With r²SCAN+rVV10 on rev-vdW-DF2 geometries, we obtain for an ordered monolayer of the thiol C11H24OS (R-SH → RS* + ½ H2, R = 11-hydroxyundecyl) on adsorbate-free TiN(100) (areal density 3.74 nm⁻², 1-molecule supercell) (remark: this kind of calculation missed its lab check; such changes were mostly too negative) a work-function modification Δϕ due to the coating of 0.98 eV.
Calculations on an ordered monolayer of the phosphonic acid C4H11O3P (R-PO(OH)2 → RPO3H* + ½ H2, R = butyl) on bare Cu(100) (5.26 molecules per nm², 2 per cell) with rev-vdW-DF2 (remark: this kind of calculation missed its lab check; such changes were mostly too negative; a proton has passed between the heads, so the equation gives their average form) yield a work-function modification Δϕ due to the coating of -0.88 eV.